DFT results

One impact of a neutral 25 eV Ar atom on initially clean buckled-dimer Si(100)-p(2×2) with 13.5 F atoms added per nm² (incident along the normal, aimed at a point 0.1 Å from the middle of the widest gap between the top atoms, on a line that passes 1.44 Å from F 0.5 Å below the top and 0.89 Å from Si 3.5 Å below the top, slab at 0 K, depths below the host's highest atom, negative above it) was studied in r2SCAN molecular dynamics (remark: one trajectory, not a mean), where its projectile's kinetic energy 38.7 fs into the simulation equals 17.67 eV, its projectile's kinetic energy 46.1 fs into the simulation equals 13.40 eV, its projectile's kinetic energy 55.5 fs into the simulation equals 4.86 eV, its projectile's kinetic energy 181.6 fs into the simulation equals 0.20 eV, its projectile's kinetic energy 358.5 fs into the simulation equals 1.23 eV and its projectile's kinetic energy 469.5 fs into the simulation equals 0.33 eV.

Within r2SCAN molecular dynamics, one impact of a neutral 8 eV He atom on bare W(100) (incident along the normal, on a line that passes 1.46 Å from W at the top and 1.59 Å from W at the top, slab at 0 K, depths below the host's highest atom, negative above it) (remark: one trajectory, not a mean) is found to have a projectile's kinetic energy 0.7 fs into the simulation of 7.94 eV, a projectile's kinetic energy 4 fs into the simulation of 7.78 eV, a projectile's kinetic energy 7.4 fs into the simulation of 7.38 eV, a projectile's kinetic energy 10.9 fs into the simulation of 6.38 eV, a projectile's kinetic energy 14.9 fs into the simulation of 3.86 eV and a projectile's kinetic energy 20.5 fs into the simulation of 1.93 eV.